Computed values

Calculations on trigonal PtHf2S4Se2 (space group P-3m1, #164) with rev-vdW-DF2 yield a formation energy of -1.18 eV/atom.